DFT results

We ran DFT-PBEsol on Co substituting for Mo at the coincidence interface of tetragonal MoSi2(110) with Ti-terminated TiN(111) (Γ = 1/0.71 atoms/nm², 4:9 interface supercell, twisted by 0.1°, TiN lattice strained 0.9% and 0.6%) (remark: not checked against measurements; an idealized interface, with no sites tried inside the TiN) and found that its impurity segregation energy at the most favourable site with respect to a substitutional lattice site in bulk MoSi2 (negative = exothermic) is -1.93 eV.

When a surface Hf atom (bonded to 6 O, and to N of the adsorbate; 1.5 Å below the adsorbate-free surface's top heavy atom) beside the adsorbed product of the step O-Ta(NtBu)(NEt2)2* + H2O → O-Ta(NtBu)(NEt2)(OH)* + HNEt2 (earlier: Ta(NtBu)(NEt2)3 binds at O-H and loses NEt2 as HNEt2) on hydroxylated (-111) face of monoclinic-phase HfO2 bearing 2.3 terminal and 2.3 bridging OH groups per square nanometer (surface coverage 0.76 nm⁻²) is calculated with HSE06 ΔSCF on r2SCAN+rVV10 geometries (remark: its lab check passed, but had no case like this; the product may have lower forms; less sure for a transition metal in a compound), the Hf 4f7/2 BE shift from the substrate signal is -0.09 eV.